DFT results

1. polar Pca2₁ orthorhombic ZrO<sub>2</sub>, on a (011) polar-phase template at 0% epitaxial strain, each phase in its own minimum-energy orientation: PBEsol (remark: not checked against measurements) energy relative to the polar Pca21 film 0.0 meV per formula unit
2. Gd-doped monoclinic HfO<sub>2</sub> (P21/c) with Gd on 6.25% of cation sites and charge-compensating vacancies on 1.56% of O sites, epitaxial constraint: polar phase (111), biaxial strain +2%, orientation of lowest energy for this phase, 1 SQS, Hf<sub>30</sub>Gd<sub>2</sub>O<sub>63</sub>: r2SCAN+rVV10 (remark: not checked against measurements) energy relative to the polar Pca21 film 2.9 meV per formula unit
3. HfO<sub>2</sub> in the tetragonal P42/nmc phase with 12.5% titanium substitution on the cation sublattice, epitaxial constraint: polar phase (111), biaxial strain 0%, orientation of lowest energy for this phase, 1 SQS, Hf<sub>28</sub>Ti<sub>4</sub>O<sub>64</sub>: PBEsol (remark: the same calculation in r2SCAN+rVV10 missed its lab check; the tetragonal cell is distorted, and is tetragonal only on average) energy relative to the polar Pca21 film 28.7 meV per formula unit
4. Ca-doped monoclinic HfO<sub>2</sub> (P21/c) with Ca on 6.25% of cation sites and charge-compensating vacancies on 3.12% of O sites, epitaxial constraint: polar phase (001), biaxial strain +2%, orientation of lowest energy for this phase, 1 SQS, Hf<sub>30</sub>Ca<sub>2</sub>O<sub>62</sub>: r2SCAN+rVV10 (remark: not checked against measurements) energy relative to the polar Pca21 film -58.1 meV per formula unit
5. Y-doped monoclinic Hf<sub>0.5</sub>Zr<sub>0.5</sub>O<sub>2</sub> (P21/c) with Y on 12.5% of cation sites and charge-compensating vacancies on 3.12% of O sites, epitaxial constraint: polar phase (111), biaxial strain +2%, orientation of lowest energy for this phase, 1 SQS, Hf<sub>14</sub>Zr<sub>14</sub>Y<sub>4</sub>O<sub>62</sub>: PBEsol (remark: not checked against measurements; the polar phase is strongly distorted) energy relative to the polar Pca21 film 7.7 meV per formula unit
6. Ti-doped Pbcn Hf<sub>0.5</sub>Zr<sub>0.5</sub>O<sub>2</sub> (12.5 cat.% Ti), epitaxial constraint: polar phase (001), biaxial strain 0%, orientation of lowest energy for this phase, 1 SQS, Hf<sub>14</sub>Zr<sub>14</sub>Ti<sub>4</sub>O<sub>64</sub>: r2SCAN (remark: not checked against measurements) energy relative to the polar Pca21 film 33.8 meV per formula unit
7. tetragonal (P42/nmc) Hf0.5Zr0.5O2, clamped to the polar phase's (101) plane at +1% biaxial strain, in its own lowest orientation, one quasi-random Hf16Zr16O64 cell: r2SCAN (remark: the same calculation in r2SCAN+rVV10 missed its lab check) energy relative to the polar Pca21 film 52.0 meV per formula unit
8. Ce:HfO<sub>2</sub> in the antipolar Pbca phase, 12.5 cation% Ce, epitaxial constraint: polar phase (001), biaxial strain +2%, orientation of lowest energy for this phase, 1 SQS, Hf<sub>28</sub>Ce<sub>4</sub>O<sub>64</sub>: HSE06 on r2SCAN+rVV10 geometries (remark: not checked against measurements) energy relative to the polar Pca21 film -3.8 meV per formula unit
9. tetragonal (P42/nmc) ZrO2 with Ti on 12.5% of the cation sites, clamped to the polar phase's (001) plane at +2% biaxial strain, in its own lowest orientation, one quasi-random Zr28Ti4O64 cell: r2SCAN+rVV10 (remark: this method missed its lab check; the tetragonal cell is distorted, and is tetragonal only on average) energy relative to the polar Pca21 film -2.4 meV per formula unit
10. monoclinic (P21/c) ZrO2 with Lu on 6.25% of the cation sites and compensating vacancies on 1.56% of the O sites, clamped to the polar phase's (111) plane at +2% biaxial strain, in its own lowest orientation, one quasi-random Zr30Lu2O63 cell: LDA (remark: not checked against measurements) energy relative to the polar Pca21 film -8.8 meV per formula unit
11. Ce:Hf<sub>0.5</sub>Zr<sub>0.5</sub>O<sub>2</sub> in the antipolar Pbca phase, 12.5 cation% Ce, epitaxial constraint: polar phase (111), biaxial strain -2%, orientation of lowest energy for this phase, 1 SQS, Hf<sub>14</sub>Zr<sub>14</sub>Ce<sub>4</sub>O<sub>64</sub>: PBEsol (remark: not checked against measurements) energy relative to the polar Pca21 film -8.3 meV per formula unit
12. polar orthorhombic (Pca21) Hf<sub>0.5</sub>Zr<sub>0.5</sub>O<sub>2</sub> with Sn on 6.25% of the cation sites, epitaxial constraint: polar phase (001), biaxial strain -2%, orientation of lowest energy for this phase, 1 SQS, Hf<sub>15</sub>Zr<sub>15</sub>Sn<sub>2</sub>O<sub>64</sub>: HSE06 on r2SCAN+rVV10 geometries (remark: not checked against measurements) energy relative to the polar Pca21 film -26.5 meV per formula unit
13. lanthanum-doped HfO<sub>2</sub>, antipolar orthorhombic phase (Pbca), 6.25% of cation sites doped, 1.56% of oxygen sites vacant as compensation, epitaxial constraint: polar phase (001), biaxial strain +3%, orientation of lowest energy for this phase, 1 SQS, Hf<sub>30</sub>La<sub>2</sub>O<sub>63</sub>: PBEsol (remark: not checked against measurements) energy relative to the polar Pca21 film -21.8 meV per formula unit
14. scandium-doped Hf<sub>0.5</sub>Zr<sub>0.5</sub>O<sub>2</sub>, antipolar orthorhombic phase (Pbca), 12.5% of cation sites doped, 3.12% of oxygen sites vacant as compensation, epitaxial constraint: polar phase (001), biaxial strain 0%, orientation of lowest energy for this phase, 1 SQS, Hf<sub>14</sub>Zr<sub>14</sub>Sc<sub>4</sub>O<sub>62</sub>: HSE06 on r2SCAN+rVV10 geometries (remark: not checked against measurements) energy relative to the polar Pca21 film -1.2 meV per formula unit
15. gadolinium-doped ZrO<sub>2</sub>, antipolar orthorhombic phase (Pbca), 12.5% of cation sites doped, 3.12% of oxygen sites vacant as compensation, epitaxial constraint: polar phase (001), biaxial strain 0%, orientation of lowest energy for this phase, 1 SQS, Zr<sub>28</sub>Gd<sub>4</sub>O<sub>62</sub>: PBEsol (remark: not checked against measurements; a more distorted form of the stress-free polar phase is lower) energy relative to the polar Pca21 film -11.8 meV per formula unit
16. neodymium-doped ZrO<sub>2</sub>, antipolar orthorhombic phase (Pbca), 6.25% of cation sites doped, 1.56% of oxygen sites vacant as compensation, epitaxial constraint: polar phase (001), biaxial strain 0%, orientation of lowest energy for this phase, 1 SQS, Zr<sub>30</sub>Nd<sub>2</sub>O<sub>63</sub>: PBEsol (remark: not checked against measurements) energy relative to the polar Pca21 film -3.9 meV per formula unit
17. Y,Nb co-doped antipolar orthorhombic Pbca HfO<sub>2</sub> with 6.25% Y and 6.25% Nb on the cation sites, epitaxial constraint: polar phase (001), biaxial strain -2%, orientation of lowest energy for this phase, 1 SQS, Hf<sub>28</sub>Y<sub>2</sub>Nb<sub>2</sub>O<sub>64</sub>: HSE06 on r2SCAN+rVV10 geometries (remark: not checked against measurements) energy relative to the polar Pca21 film -50.3 meV per formula unit
18. scandium-doped HfO<sub>2</sub>, antipolar orthorhombic phase (Pbca), 12.5% of cation sites doped, 3.12% of oxygen sites vacant as compensation, epitaxial constraint: polar phase (001), biaxial strain -2%, orientation of lowest energy for this phase, 1 SQS, Hf<sub>28</sub>Sc<sub>4</sub>O<sub>62</sub>: HSE06 on r2SCAN+rVV10 geometries (remark: not checked against measurements) energy relative to the polar Pca21 film -46.7 meV per formula unit
19. polar orthorhombic (Pca21) HfO2 with Y on 6.25% of the cation sites and compensating vacancies on 1.56% of the O sites, clamped to the polar phase's (001) plane at -2% biaxial strain, in its own lowest orientation, one quasi-random Hf30Y2O63 cell: r2SCAN (remark: not checked against measurements) energy relative to the polar Pca21 film -23.8 meV per formula unit
20. polar orthorhombic (Pca21) ZrO2 with Ga on 12.5% of the cation sites and compensating vacancies on 3.12% of the O sites, clamped to the polar phase's (001) plane at 0% biaxial strain, in its own lowest orientation, one quasi-random Zr28Ga4O62 cell: r2SCAN+rVV10 (remark: not checked against measurements; the polar phase is strongly distorted; the best-oriented polar phase is strongly distorted) energy relative to the polar Pca21 film 0.0 meV per formula unit
21. polar o-ZrO<sub>2</sub> with 3.12% of the cations replaced by Be and 1.56% of the O sites left vacant as compensation, epitaxial constraint: polar phase (111), biaxial strain -2%, orientation of lowest energy for this phase, 1 SQS, Zr<sub>31</sub>BeO<sub>63</sub>: r2SCAN (remark: not checked against measurements) energy relative to the polar Pca21 film 0.0 meV per formula unit
22. tetragonal (P42/nmc) phase of HfO<sub>2</sub> doped with Ba on 6.25% of cation sites, with 3.12% of the O sites vacant for charge compensation, epitaxial constraint: polar phase (111), biaxial strain 0%, orientation of lowest energy for this phase, 1 SQS, Hf<sub>30</sub>Ba<sub>2</sub>O<sub>62</sub>: PBEsol (remark: the same calculation in r2SCAN+rVV10 missed its lab check; the tetragonal cell is distorted, and is tetragonal only on average) energy relative to the polar Pca21 film 1.6 meV per formula unit
23. tetragonal (P42/nmc) phase of Hf<sub>0.5</sub>Zr<sub>0.5</sub>O<sub>2</sub> doped with Er on 6.25% of cation sites, with 1.56% of the O sites vacant for charge compensation, epitaxial constraint: polar phase (111), biaxial strain 0%, orientation of lowest energy for this phase, 1 SQS, Hf<sub>15</sub>Zr<sub>15</sub>Er<sub>2</sub>O<sub>63</sub>: LDA (remark: the same calculation in r2SCAN+rVV10 missed its lab check) energy relative to the polar Pca21 film 6.2 meV per formula unit
24. barium-doped Hf<sub>0.5</sub>Zr<sub>0.5</sub>O<sub>2</sub>, antipolar orthorhombic phase (Pbca), 3.12% of cation sites doped, 1.56% of oxygen sites vacant as compensation, epitaxial constraint: polar phase (111), biaxial strain +2%, orientation of lowest energy for this phase, 1 SQS, Zr<sub>16</sub>Hf<sub>15</sub>BaO<sub>63</sub>: PBEsol (remark: not checked against measurements) energy relative to the polar Pca21 film -3.4 meV per formula unit